Computed values

1. HfSeTe (F-43m, No. 216): PBEsol volume per atom 27.6 Å³ per atom
2. Li4UO5 (I4/m), (110) surface, 4.7 Å film: sX-LDA computed minimum direct band gap 3.890 eV
3. Fe5Ir4 (I4/mmm, No. 139): r2SCAN density of states within about 0.2 eV of the Fermi energy 0.895 states/eV per atom, spin polarisation of the electronic states near the Fermi level -1.26 %, highest spin moment of any atom 3.046 Bohr magnetons
4. AlLiO6Pb2 (R3, No. 146), neutral O self-interstitial (O_i), 40-atom cell, from the pure elements: LDA (remark: doubtful: it includes the strain energy of another functional's geometry) formation enthalpy 0.95 eV
5. Al2RuSc3 (P4/mmm, No. 123): SOGGA density of states within about 0.4 eV of the Fermi energy 0.393 states/eV per atom
6. FeCoPd2 (I4/mmm): PBEsol volume per atom 13.0 Å³ per atom
7. OV(001) surface (P4/nmm, No. 129), 13.4 Å film: PBEsol surface energy per unit area 0.54 J/m^2
8. Pt2S2Se4Ta (Cm, No. 8), neutral S on the Se site (S_Se) (site 3 of 4), 27-atom cell: TASK density of states within about 0.4 eV of the Fermi energy 0.292 states/eV per atom
9. CoPtNi3Al3 (Pm), neutral Al vacancy (site 2 of 3), 24-atom cell: r2SCAN density of states within about 0.4 eV of the Fermi energy 0.690 states/eV per atom
10. 4H-CSi, Na-on-Si substitution (Na_Si) (site 2 of 2), 1 in 16: mBJ computed E_gap (HOMO-LUMO) 0.000 eV
11. C (Fd-3m, No. 227): PBEsol VRH shear modulus G 529.6 GPa, E_Hill 1143 GPa, elastic tensor component C11 1074 GPa, elastic tensor component C12 141.3 GPa, elastic tensor component C44 576.5 GPa, Hill-averaged Poisson ratio 0.079 [expt.: shear modulus = 535 GPa (diamond), Young's modulus = 1000 GPa (diamond), C11 = 1076 GPa (diamond, single crystal, 298 K, adiabatic), C12 = 125 GPa (diamond, single crystal, 298 K, adiabatic), C44 = 576 GPa (diamond, single crystal, 298 K, adiabatic), Poisson's ratio = 0.069 (diamond)]
12. rock-salt LaS (Fm-3m), neutral La vacancy, 32-atom cell, S-rich: PBEsol formation enthalpy -1.61 eV